First-principles data

Q: What does rev-vdW-DF2 give for the conversion of adsorbed CH₂CCHCH and adsorbed oxygen into adsorbed CHCHCCH and adsorbed OH on Ru(10-15)?
A: The C-H distance in the transition state (breaking bond) is 1.37 Å, the H-O distance in the transition state (forming bond) is 1.33 Å, the magnitude of the transition state's imaginary frequency (rigid slab) is 1472 cm-1, the net Bader charge on the adsorbate in the transition state is -1.46 e and the zero-point correction to the forward barrier is -0.16 eV.